DFT results

Hf2SnS6 in P-3m1, at 0.5 GPa by r2SCAN+D3(BJ) → calculated bandgap 1.29 eV
M'-LuTaO4 in P2/c by HSE → calculated bandgap 5.74 eV
monoclinic BiSbTe5 in Cm, #8, uniaxial strain ∥ [010]: -2% by evGW0@r2SCAN → calculated bandgap 0.88 eV
tetragonal AlNaI4 in I-4, #82, lattice parameters set to CuAlI4 values by HSE → calculated bandgap 4.76 eV
rhombohedral AgGeP in R3m, #160, lattice parameters set to AgSiP values by GGA-PBEsol (remark: doubtful: the gap is so narrow that the bands may be crossed or inverted) → calculated bandgap 0.04 eV
rhombohedral ordered Mg0.25Cd0.25Zn0.5Te in R3m, #160 by HSE → calculated bandgap 1.83 eV
BeZnTe2 in Pmn21, +2.4% uniaxial strain along [001] by r2SCAN0 → calculated bandgap 3.57 eV
rhombohedral LiNiBa2 in R3m, #160 by HSE → calculated bandgap 0.00 eV
hexagonal AlNaAsH in P63mc, #186, uniaxial strain ∥ [11-20]: +1% by HSE → calculated bandgap 2.72 eV
monoclinic In4ScLuS8 in C2/m, #12, (010) biaxial strain, ε = -1% by HSE → calculated bandgap 0.00 eV
orthorhombic LaKGe2O6 in Imm2, #44 by PBEsol+U → calculated bandgap 0.78 eV
rhombohedral In2LaRbCl6 in R3, #146, (10-10) biaxial strain, ε = +1.6% by HSE → calculated bandgap 4.42 eV
orthorhombic NbTa2HfC4 in Pmm2, #25, lattice parameters set to HfTa2VC4 values by HSE → calculated bandgap 0.00 eV
tetragonal Mn2LaGeSi in I4mm, #107 by LDA → calculated bandgap 0.00 eV
monoclinic GaAgSO5 in C2/c, #15, lattice parameters set to AgInSO5 values by r²SCAN → calculated bandgap 1.77 eV
TiNbMoAl in P4mm, +5.4% shear strain between [001] and [110] by r2SCAN+SOC → calculated bandgap 0.00 eV
LaSc2LuO6 in P3m1, on the lattice of LaY2LuO6 by DD-r2SCANH → calculated bandgap 5.65 eV
monoclinic CuMgKS2 in P2/c, #13 by HISS → calculated bandgap 4.21 eV
Ga3AlNAs3 in Pmm2, on the lattice of Ga3AlNP3 by evGW@r2SCAN → calculated bandgap 1.13 eV
tetragonal IrSrGe3 in I4mm, #107, lattice parameters set to SrNiGe3 values by HSE → calculated bandgap 0.00 eV
trigonal Mg2BaSb2 in P-3m1, #164 by LDA → calculated bandgap 0.79 eV
tetragonal AgTi3 in P4/mmm, #123 by HSE → calculated bandgap 0.00 eV
triclinic Zr2Mg3Cs2S8 in P-1, #2 by r²SCAN → calculated bandgap 2.34 eV
In3GaSe4 in Cmcm by LDA → calculated bandgap 0.00 eV